HSE06@PBE run on germanium monosulfide (GeS), sheet, +1.5% biaxial strain in its plane finished: calculated bandgap = 2.62 eV
HSE06 run on Al4AsSb3 (Amm2) finished: calculated lowest direct bandgap = 1.140 eV